Simulation summary

[r²SCAN] monoclinic Ir₇Ni₃ (space group C2/m): magnetic moment = 0.49 μB/atom
[r²SCAN] SrCaMoO5 (space group P-1): E_f = -2.82 eV per atom
[r²SCAN] orthorhombic AcMnN₂ (space group Cmce): magnetic moment = 0.00 μB/atom
[PBEsol+DMFT at 600 K with a fixed double counting, paramagnetic] ThFe2B2 (space group Cmmm): DMFT bandgap E_g in the PM phase = 0.0 eV, DMFT quasiparticle mass enhancement m*/m_b = 1.54, electronic specific heat coefficient γ per formula unit from dynamical mean-field theory = 23.1 mJ/(mol K²), largest instantaneous local magnetic moment along one axis from DMFT = 1.83 Bohr magnetons, largest long-lived local moment along one axis in paramagnetic DMFT = 0.52 Bohr magnetons
[the RPA on formation and cohesion (on r2SCAN's orbitals)] rhombohedral BrF₃NaSb (space group R32): formation energy E_f at the RPA level = -2.15 eV per atom, E_coh (RPA) = 3.33 eV per atom
[r²SCAN] tetragonal ordered MnGa₀.₅Al₀.₅ (space group I4/mmm): shear modulus μ = 76 GPa, Young's modulus E = 183 GPa
[r²SCAN] Zr2WCrB2N2 (space group Amm2): shear modulus μ = 195 GPa, Young's modulus E = 473 GPa
[a learned potential, on a structure that the potential relaxed and DFT didn't] NiSi3P2 (space group I-4m2): volume of the MLFF-optimized structure without DFT optimization = 17.77 Å³ per atom, MLIP formation energy (MLIP-relaxed structure, no DFT relaxation) = -0.121 eV per atom, MLIP energy above competing phases (MLIP-relaxed structure, no DFT relaxation) = 151 meV per atom
[HSE06 under pressure (with r2SCAN's cells and pressures)] rhombohedral As₂CaCu₂Mg (space group R-3m): dE_g/d ln V of the lowest direct gap (HSE06) = -4.42 eV
[PBEsol+DMFT at 600 K with a fixed double counting, paramagnetic] tetragonal AlMnSi (space group P4/nmm), double counting: fixed, bands: pbesol, kelvin: 600: DMFT bandgap E_g in the PM phase = 0.3 eV, long-lived local magnetic moment (DMFT) = 0.02 Bohr magnetons, largest instantaneous local magnetic moment along one axis from DMFT = 1.74 Bohr magnetons
[r2SCAN+U] CuFeSc2O5 (space group P63/mmc): E_f = -2.73 eV per atom
[r²SCAN] orthorhombic FeNi₂Sn₃ (space group Cmmm): energy by which FM order is favored over the best competing order = -104 meV per magnetic atom